Simulation summary

| crystal | symmetry | case | functional | remark | result |
|---|---|---|---|---|---|
| V-Pd compound VPd7 | #139 | +3% biaxial strain in the (110) plane | GGA-PBEsol | doubtful: the average over energy may be far from the value at the Fermi level itself, and can even change the other way | electronic density of states near the Fermi level (within about 0.2 eV) 1.104 states/eV per atom |
| Zr-Hf-Cu compound ZrHfCu | #107 | - | WC | - | electronic density of states near the Fermi level (within about 0.2 eV) 0.561 states/eV per atom; average band velocity magnitude at EF 3.857 10⁵ m/s |
| Au-Zn compound Au5Zn3 | #123 | +1.5% biaxial strain in the (001) plane | GGA-PBEsol | - | electronic density of states near the Fermi level (within about 0.2 eV) 0.236 states/eV per atom; strain energy per atom 2.259 meV/atom; mean in-plane normal stress in the tension-positive convention 1.800 GPa |
| V-Re compound V4Re5 | #139 | - | GGA-PBEsol | - | electronic density of states near the Fermi level (within about 0.2 eV) 0.614 states/eV per atom |
| iron cadmium germanide (Fe4Cd3Ge) | #123 | on the lattice of Fe4Al3Ge | TM | - | electronic density of states near the Fermi level (within about 0.2 eV) 0.802 states/eV per atom; spin polarization near EF -44.91 %; maximum spin magnetic moment on a single atom 2.002 Bohr magnetons |
| Cu-Au-In compound CuAu5In2 | #25 | +1% biaxial strain in the (010) plane | WC | doubtful: the k-mesh, or the interpolation on it, may be too coarse | electronic density of states near the Fermi level (within about 0.2 eV) 0.309 states/eV per atom |
| GeSi7C2 | #160 | -1.5% biaxial strain in the (11-20) plane, other dimensions held | GGA-PBEsol | - | electronic density of states near the Fermi level (within about 0.2 eV) 0.114 states/eV per atom; strain energy per atom 6.820 meV/atom; mean in-plane normal stress in the tension-positive convention -4.618 GPa |
| calcium rhenium antimonide (CaReSb2) | #129 | - | PBEsol+SOC | - | electronic density of states near the Fermi level (within about 0.2 eV) 0.654 states/eV per atom |
| Mn-Ru-Li compound MnRu2Li | #225 | - | WC | not the ground state | electronic density of states near the Fermi level (within about 0.2 eV) 1.151 states/eV per atom; average band velocity magnitude at EF 2.522 10⁵ m/s; spin polarization near EF 47.83 %; maximum spin magnetic moment on a single atom 0.768 Bohr magnetons |
| Sr-Hg-In-Bi compound SrHg2InBi | #12 | - | vdW-DF | doubtful | electronic density of states near the Fermi level (within about 0.2 eV) 0.228 states/eV per atom |
| PtIrGeSi | #6 | +0.75% biaxial strain in the (010) plane | r2SCAN+rVV10 | - | electronic density of states near the Fermi level (within about 0.2 eV) 0.152 states/eV per atom |
| Mn-Fe compound MnFe7 | #139 | - | GGA-PBEsol | - | electronic density of states near the Fermi level (within about 0.2 eV) 0.986 states/eV per atom; spin polarization near EF 43.21 %; maximum spin magnetic moment on a single atom 2.253 Bohr magnetons |